First-principles data

r²SCAN+U+rVV10 fit to orders, mean field run on Cr2O3 (R-3c, rhombohedral), transition: Néel finished: mean-field Néel temperature by the fit to orders = 307 K
r²SCAN fit to orders, mean field run on Li2FeInO4 (Pm), transition: Néel finished: mean-field Néel temperature by the fit to orders = 688 K